Calculated properties

monoclinic Sn<sub>2</sub>Ni<sub>2</sub>V [P2<sub>1</sub>/c, No. 14] by r²SCAN -> maximum local magnetic moment 2.05 μ_B, saturation magnetisation μ_0M_s 0.00 T, modulus of the electron spin polarization P(E<sub>F</sub>) 0.00 %, ferromagnetic stabilization energy relative to the lowest competing magnetic order -25 meV per magnetic atom
CuHfF2 [P2] by r²SCAN (remark: the magnetic order is undecided) -> maximum local magnetic moment 0.14 μ_B, saturation magnetisation μ_0M_s 0.02 T, modulus of the electron spin polarization P(E<sub>F</sub>) 3 %
monoclinic W<sub>2</sub>ZrO<sub>7</sub> [Pc, No. 7] by r2SCAN+rVV10 -> maximum local magnetic moment 0.13 μ_B, saturation magnetisation μ_0M_s 0.01 T, modulus of the electron spin polarization P(E<sub>F</sub>) 16 %
monoclinic HgTiNa [P2<sub>1</sub>/c, No. 14] by r²SCAN (remark: the magnetic order is undecided) -> maximum local magnetic moment 0.32 μ_B, saturation magnetisation μ_0M_s 0.00 T, modulus of the electron spin polarization P(E<sub>F</sub>) 0.00 %, ferromagnetic stabilization energy relative to the lowest competing magnetic order -1 meV per magnetic atom
orthorhombic Mo<sub>2</sub>SnO<sub>7</sub> [Pnma, No. 62] by r2SCAN+rVV10 (remark: the magnetic order is undecided) -> maximum local magnetic moment 0.11 μ_B, saturation magnetisation μ_0M_s 0.04 T, modulus of the electron spin polarization P(E<sub>F</sub>) 29 %, ferromagnetic stabilization energy relative to the lowest competing magnetic order 0.0 meV per magnetic atom
hexagonal Mn<sub>2</sub>W [P6<sub>3</sub>/mmc, No. 194] by r²SCAN -> maximum local magnetic moment 2.66 μ_B, saturation magnetisation μ_0M_s 0.00 T, modulus of the electron spin polarization P(E<sub>F</sub>) 0.00 %
cubic TcKO<sub>3</sub> [Pm-3m, No. 221] by r²SCAN -> maximum local magnetic moment 0.70 μ_B, saturation magnetisation μ_0M_s 0.00 T, modulus of the electron spin polarization P(E<sub>F</sub>) 0.00 %, ferromagnetic stabilization energy relative to the lowest competing magnetic order -33 meV per magnetic atom
monoclinic RuTlO<sub>4</sub> [P2/c, No. 13] by r²SCAN -> maximum local magnetic moment 1.32 μ_B, saturation magnetisation μ_0M_s 0.00 T, ferromagnetic stabilization energy relative to the lowest competing magnetic order -110 meV per magnetic atom
SrInRuO5 [P21/c] by r²SCAN -> maximum local magnetic moment 1.49 μ_B, saturation magnetisation μ_0M_s 0.00 T, ferromagnetic stabilization energy relative to the lowest competing magnetic order -62 meV per magnetic atom
tetragonal ZnHfSr<sub>2</sub> [P4/nmm, No. 129] by r²SCAN -> maximum local magnetic moment 0.02 μ_B, saturation magnetisation μ_0M_s 0.01 T, modulus of the electron spin polarization P(E<sub>F</sub>) 14 %
orthorhombic SnCo<sub>2</sub>BaN<sub>2</sub> [Pmmm, No. 47] by r²SCAN -> maximum local magnetic moment 1.20 μ_B, saturation magnetisation μ_0M_s 0.00 T, modulus of the electron spin polarization P(E<sub>F</sub>) 0.00 %, ferromagnetic stabilization energy relative to the lowest competing magnetic order -71 meV per magnetic atom
Sr2Gd2O5 [Cmcm] by r²SCAN -> maximum local magnetic moment 6.84 μ_B, saturation magnetisation μ_0M_s 0.00 T, ferromagnetic stabilization energy relative to the lowest competing magnetic order -2 meV per magnetic atom
hexagonal VSrO<sub>3</sub> [P6<sub>3</sub>/mmc, No. 194] by r²SCAN (remark: the magnetic order is undecided) -> maximum local magnetic moment 1.14 μ_B, saturation magnetisation μ_0M_s 0.00 T, modulus of the electron spin polarization P(E<sub>F</sub>) 0.00 %
monoclinic NbTiMn<sub>2</sub>La<sub>3</sub>CaO<sub>12</sub> [P2<sub>1</sub>, No. 4] by r2SCAN+U -> maximum local magnetic moment 4.18 μ_B, saturation magnetisation μ_0M_s 0.00 T, ferromagnetic stabilization energy relative to the lowest competing magnetic order -5 meV per magnetic atom
tetragonal Ga<sub>2</sub>FeMn [P4/mmm, No. 123] by r²SCAN -> maximum local magnetic moment 3.35 μ_B, saturation magnetisation μ_0M_s 0.00 T, modulus of the electron spin polarization P(E<sub>F</sub>) 0.00 %, ferromagnetic stabilization energy relative to the lowest competing magnetic order -88 meV per magnetic atom
cubic Fe<sub>2</sub>Ta [Fd-3m, No. 227] by r²SCAN -> maximum local magnetic moment 2.39 μ_B, saturation magnetisation μ_0M_s 1.20 T, modulus of the electron spin polarization P(E<sub>F</sub>) 41 %, ferromagnetic stabilization energy relative to the lowest competing magnetic order 35 meV per magnetic atom
NiIn2GeO6 [Pna21] by r2SCAN+U -> maximum local magnetic moment 1.67 μ_B, saturation magnetisation μ_0M_s 0.00 T, ferromagnetic stabilization energy relative to the lowest competing magnetic order -1 meV per magnetic atom
monoclinic W<sub>2</sub>Mn<sub>2</sub>O<sub>9</sub> [C2/c, No. 15] by r²SCAN -> maximum local magnetic moment 3.12 μ_B, saturation magnetisation μ_0M_s 0.00 T, ferromagnetic stabilization energy relative to the lowest competing magnetic order -66 meV per magnetic atom
triclinic WIrSe<sub>5</sub> [P1, No. 1] by r2SCAN+rVV10 (remark: the magnetic order is undecided) -> maximum local magnetic moment 0.11 μ_B, saturation magnetisation μ_0M_s 0.01 T, modulus of the electron spin polarization P(E<sub>F</sub>) 69 %
triclinic MnGaVO<sub>8</sub>As [P1, No. 1] by HSE06 (remark: the magnetic order is undecided) -> maximum local magnetic moment 3.15 μ_B, saturation magnetisation μ_0M_s 0.23 T
hexagonal In<sub>2</sub>YN<sub>3</sub> [P6<sub>3</sub>mc, No. 186] by r²SCAN (remark: the magnetic order is undecided) -> maximum local magnetic moment 0.07 μ_B, saturation magnetisation μ_0M_s 0.00 T, modulus of the electron spin polarization P(E<sub>F</sub>) 72 %
triclinic Ge<sub>2</sub>TaSe<sub>4</sub> [P1, No. 1] by r2SCAN+rVV10 -> maximum local magnetic moment 0.29 μ_B, saturation magnetisation μ_0M_s 0.00 T, modulus of the electron spin polarization P(E<sub>F</sub>) 0.00 %, ferromagnetic stabilization energy relative to the lowest competing magnetic order -9 meV per magnetic atom
tetragonal GaFe [P4/mmm, No. 123] by r²SCAN -> maximum local magnetic moment 2.61 μ_B, saturation magnetisation μ_0M_s 0.00 T, modulus of the electron spin polarization P(E<sub>F</sub>) 0.00 %, ferromagnetic stabilization energy relative to the lowest competing magnetic order -134 meV per magnetic atom
orthorhombic Rh<sub>2</sub>FeCuO<sub>5</sub> [Cmc2<sub>1</sub>, No. 36] by r2SCAN+U+rVV10 (remark: the magnetic order is undecided) -> maximum local magnetic moment 3.33 μ_B, saturation magnetisation μ_0M_s 0.38 T, ferromagnetic stabilization energy relative to the lowest competing magnetic order -58 meV per magnetic atom
rhombohedral HfPdBi<sub>2</sub>O<sub>6</sub> [R-3m, No. 166] by r2SCAN+rVV10 (remark: the magnetic order is undecided) -> maximum local magnetic moment 0.45 μ_B, saturation magnetisation μ_0M_s 0.00 T, modulus of the electron spin polarization P(E<sub>F</sub>) 0.00 %, ferromagnetic stabilization energy relative to the lowest competing magnetic order -1 meV per magnetic atom
trigonal CBi<sub>2</sub> [P-3, No. 147] by r2SCAN+rVV10 -> maximum local magnetic moment 0.10 μ_B, saturation magnetisation μ_0M_s 0.01 T, modulus of the electron spin polarization P(E<sub>F</sub>) 9 %
rhombohedral Mn<sub>7</sub>W<sub>3</sub>Nb<sub>3</sub> [R3m, No. 160] by r²SCAN -> maximum local magnetic moment 2.93 μ_B, saturation magnetisation μ_0M_s 0.00 T, modulus of the electron spin polarization P(E<sub>F</sub>) 0.00 %
tetragonal Pt<sub>2</sub>FeSc [I4/mmm, No. 139] by r²SCAN -> maximum local magnetic moment 3.14 μ_B, saturation magnetisation μ_0M_s 0.58 T, modulus of the electron spin polarization P(E<sub>F</sub>) 42 %, ferromagnetic stabilization energy relative to the lowest competing magnetic order 80 meV per magnetic atom
Ra2BaIrO6 [R-3] by r²SCAN -> maximum local magnetic moment 1.19 μ_B, saturation magnetisation μ_0M_s 0.00 T, ferromagnetic stabilization energy relative to the lowest competing magnetic order -37 meV per magnetic atom
Mg3Mn2N4 [P1] by r²SCAN -> maximum local magnetic moment 2.87 μ_B, saturation magnetisation μ_0M_s 0.00 T, ferromagnetic stabilization energy relative to the lowest competing magnetic order -131 meV per magnetic atom
hexagonal Mn<sub>3</sub>MoTiZr [P6<sub>3</sub>mc, No. 186] by r²SCAN -> maximum local magnetic moment 2.82 μ_B, saturation magnetisation μ_0M_s 0.00 T, modulus of the electron spin polarization P(E<sub>F</sub>) 0.00 %
cubic MnTi [Pm-3m, No. 221] by r²SCAN (remark: the magnetic order is undecided) -> maximum local magnetic moment 2.53 μ_B, saturation magnetisation μ_0M_s 0.40 T, modulus of the electron spin polarization P(E<sub>F</sub>) 76 %, ferromagnetic stabilization energy relative to the lowest competing magnetic order 1 meV per magnetic atom